Calculations on Br2 Ga1 I1 [C2/m, No. 12] (6 GPa) with r2SCAN+D3(BJ) (remark: doubtful) yield an orientationally averaged effective hole mass (harmonic average) of 1.054 m0.
With DFT-r2SCAN, we obtain for Ga1 La1 N2 [P3₁21, No. 152] (-3.6% [0001] uniaxial strain) (remark: doubtful) an orientationally averaged effective hole mass (harmonic average) of 1.434 m0.
With DFT-PBEsol, we obtain for Bi2 O6 Pd1 Sr1 [R3, No. 146] (remark: doubtful: two programs disagree under PBEsol) an orientationally averaged effective hole mass (harmonic average) of 3.539 m0.
Calculations on C16 Cl8 N2 [P-1, No. 2] with TASK (remark: doubtful) yield an orientationally averaged effective hole mass (harmonic average) of 6.057 m0.
Calculations on Hg2 In3 Li3 Se8 [P-4, No. 81] with DFT-r2SCAN yield an orientationally averaged effective hole mass (harmonic average) of 0.415 m0.
Calculations on C₁₆H₁₀ZnN₄O₂ [P-1, No. 2] (-1.2% [100] uniaxial strain) with GAM yield an orientationally averaged effective hole mass (harmonic average) of 2.951 m0.
With rVV10, we obtain for CS₂ (carbon disulfide) [P4₂/mnm, No. 136] (2 GPa) (remark: doubtful) an orientationally averaged effective hole mass (harmonic average) of 0.742 m0.
Calculations on Xe [P63/mmc] (at 3 GPa) with EV93 yield an orientationally averaged effective hole mass (harmonic average) of 1.158 m0.
With rVV10, we obtain for COTe [R3m] (+2% uniaxial strain along [11-20], other dimensions held) (remark: doubtful) an orientationally averaged effective hole mass (harmonic average) of 1.473 m0.
Calculations on scotlandite (lead sulfite) (strained +2.4% in shear between [010] and [100]) with LAK yield an orientationally averaged effective hole mass (harmonic average) of 2.921 m0, a strain energy per atom of 0.797 meV/atom and a σ_shear of 0.717 GPa.
Calculations on Ag3 Br5 K2 [C2/m, No. 12] with DFT-PBEsol (remark: doubtful) yield an orientationally averaged effective hole mass (harmonic average) of 1.513 m0.
Calculations on F6 Pt1 Tl2 [P-3m1, No. 164] with BEEF-vdW (remark: doubtful) yield an orientationally averaged effective hole mass (harmonic average) of 4.138 m0.
With mTASK, we obtain for ordered Ga₀.₂Al₀.₈N [I4/m, No. 87] (-1.5% [100] uniaxial strain) an orientationally averaged effective hole mass (harmonic average) of 0.581 m0.
Calculations on CdBe4S3Te2 [Imm2] with DFT-r2SCAN yield an orientationally averaged effective hole mass (harmonic average) of 0.456 m0.
Calculations on Ag3CuS2 [I41/a] (-0.8% biaxial strain in the (001) plane) with mTASK (remark: doubtful) yield an orientationally averaged effective hole mass (harmonic average) of 0.721 m0.
With AM05, we obtain for B1 Ga1 N2 [R3m, No. 160] an orientationally averaged effective hole mass (harmonic average) of 0.580 m0.
With DFT-HSE06, we obtain for As1 Cl6 Cs1 [F-43m, No. 216] (same cell size and shape as CsVCl₆) (remark: doubtful) an orientationally averaged effective hole mass (harmonic average) of 2.871 m0.
Calculations on As3 Li1 O8 [C2/m, No. 12] ((001)-plane biaxial strain: -1.5%) with DFT-r2SCAN (remark: doubtful) yield an orientationally averaged effective hole mass (harmonic average) of 2.307 m0.
Calculations on alpha-O [C2/m] (at 3 GPa) with HSE06+D3 (remark: doubtful) yield an orientationally averaged effective hole mass (harmonic average) of 3.527 m0.
Calculations on Ga1 S3 Sb1 [R3m, No. 160] with rev-vdW-DF2 yield an orientationally averaged effective hole mass (harmonic average) of 0.556 m0.
Calculations on C₃H₉ClSi [P2₁/m, No. 11] (strained +5.4% in shear between [001] and [010]) with MGGAC (remark: doubtful) yield an orientationally averaged effective hole mass (harmonic average) of 2.421 m0.
Calculations on Ba1 S3 Sn1 [Cmcm, No. 63] with DFT-r2SCAN yield an orientationally averaged effective hole mass (harmonic average) of 0.591 m0.
Calculations on Ge7 Mn1 Se1 Te7 [Cm, No. 8] with DFT-PBEsol (remark: doubtful: the gap is so narrow that the bands may be inverted) yield an orientationally averaged effective hole mass (harmonic average) of 0.150 m0.
Calculations on ordered Bi₂S₁.₅Te₁.₅ [Cm, No. 8] with DFT (LDA) yield an orientationally averaged effective hole mass (harmonic average) of 0.333 m0.